First-principles data

- Cu (space group Fm-3m), N-O pair (interstitial N and interstitial O), 108-site supercell: r2SCAN (remark: not checked against measurements; may not be converged with the k-mesh; only an order of magnitude, with no vibrational entropy) log10 of the equilibrium pairing constant (the pairs' concentration over the product of the lone atoms', all per host atom, in dilute solution at 100 °C) 2.2, log10 of the equilibrium pairing constant (the pairs' concentration over the product of the lone atoms', all per host atom, in dilute solution at 400 °C) 1.9
- Al (space group Fm-3m), W-O pair (W on Al's site and interstitial O), 108-site supercell: PBEsol on rescaled r²SCAN geometries (remark: not checked against measurements; takes r2SCAN's k-mesh correction, which is too large for this functional; may not be converged with the k-mesh; only an order of magnitude, with no vibrational entropy) log10 of the equilibrium pairing constant (the pairs' concentration over the product of the lone atoms', all per host atom, in dilute solution at 100 °C) 2.4, log10 of the equilibrium pairing constant (the pairs' concentration over the product of the lone atoms', all per host atom, in dilute solution at 400 °C) 1.9